Pd2Ni [I4/mmm, No. 139] / r²SCAN / real part of the relative permittivity at 633 nm -15 / imaginary part of the dielectric function at 633 nm 19